Simulation summary

compound & space group & method & result \\
\hline
EuMg$_{2}$OsH$_{8}$ & P$\bar{3}$m1 & r2SCAN meta-GGA & energy above the convex hull 0.0 meV atom⁻¹; cohesive energy of the solid 3.18 eV per atom; crystal density 5.47 g cm⁻³; heat of formation with spin-orbit effects included -0.477 eV per atom \\
Ti$_{5}$IrZn$_{2}$ & I4/mmm & r2SCAN meta-GGA & elastic constant C$_{11}$ 249 GPa; elastic constant C$_{12}$ 85.7 GPa; elastic constant C$_{13}$ 116 GPa; elastic constant C$_{33}$ 172 GPa; elastic constant C$_{44}$ 79.6 GPa; elastic constant C$_{66}$ 42.7 GPa \\
Sr$_{3}$Ag$_{4}$Zn$_{2}$ & C2/m & r2SCAN meta-GGA & incompressibility 41 GPa \\
KCu$_{3}$F$_{8}$ & C2/m & r2SCAN meta-GGA & average atomic basin volume of potassium from Bader analysis 17.0 Å³; average atomic basin volume of copper from Bader analysis 9.0 Å³; average atomic basin volume of fluorine from Bader analysis 13.2 Å³ \\
CaMn(SO$_{4}$)$_{2}$ & P$\bar{3}$m1 & r²SCAN+U & energy above the convex hull 51 meV atom⁻¹; crystal density 3.05 g cm⁻³ \\
PdAuF$_{4}$ & C2/c & r2SCAN meta-GGA & maximum local spin magnetic moment μ$_{spin}$ within a sphere 0.83 μB \\
Tb$_{2}$CoGa$_{8}$ & P4/mmm & r2SCAN meta-GGA & 5d-projected local density of states at the Fermi level per eV per terbium atom 0.35; 3d-projected local density of states at the Fermi level per eV per cobalt atom 0.65; 4s-projected local density of states at the Fermi level per eV per gallium atom 0.066; 4p-projected local density of states at the Fermi level per eV per gallium atom 0.19 \\
MgMnSnO$_{4}$ & Imma & r²SCAN+U & atomic volume 12.2 Å3/atom \\
HfTa6Sn6 & P6/mmm & r2SCAN meta-GGA & 5d-projected local density of states at the Fermi level per eV per hafnium atom 0.47; 5d-projected local density of states at the Fermi level per eV per tantalum atom 0.62; 5s-projected local density of states at the Fermi level per eV per tin atom 0.010; 5p-projected local density of states at the Fermi level per eV per tin atom 0.085 \\
NaAg$_{2}$BiO$_{4}$ & P4/nmm & r2SCAN meta-GGA & reflectance trough wavelength 550 nm; R$_{min}$ at the reflectivity dip 18 % \\
MnFeSbO$_{6}$ & P4$_{2}$nm & r²SCAN+U & Mn–O nearest-neighbor distance 1.91 angstrom; Sb–O nearest-neighbor distance 1.98 angstrom; Fe–O nearest-neighbor distance 1.99 angstrom \\
trigonal Fe$_{3}$B$_{7}$O$_{13}$Cl boracite & - & r²SCAN+U & avg. spin mag. moment per Fe (own + induced) 4 μB \\